When ZrCuAl (Imma) is calculated with r²SCAN, the density-of-states ratio g(E<sub>F</sub>)/⟨g(E)⟩ (average taken on the fuller side) is 0.74 and the average density of states on the fuller side is 0.70 per eV per atom.
When hexagonal Zr<sub>2</sub>Os<sub>3</sub>Al (P6<sub>3</sub>/mmc, hexagonal) is calculated with r²SCAN, the density-of-states ratio g(E<sub>F</sub>)/⟨g(E)⟩ (average taken on the fuller side) is 0.95 and the average density of states on the fuller side is 0.90 per eV per atom.
We ran r²SCAN on hexagonal Zr<sub>5</sub>CSb<sub>3</sub> (P6<sub>3</sub>/mcm, hexagonal) and found that its density-of-states ratio g(E<sub>F</sub>)/⟨g(E)⟩ (average taken on the fuller side) is 1.16 and its average density of states on the fuller side is 0.60 per eV per atom.